Computed values

Compound  Space group  Functional  Result
Sr4PbTe5  I4/mmm  r²SCAN  lowest q = 0 optical phonon frequency ν_opt (minus sign if imaginary) -28.97 cm^-1; mean high-frequency relative permittivity 7.492; isotropically averaged refractive index n(λ → ∞) 2.737
Al4Sb3N  Cm  r²SCAN  density ρ 4.317 g/cc; mean nearest-neighbour (NN) spacing 2.285 Å; a-axis length 14.94 Å; lattice parameter b 4.089 Å; unit-cell parameter c 6.892 Å; interaxial angle β in the conventional cell 117.1 °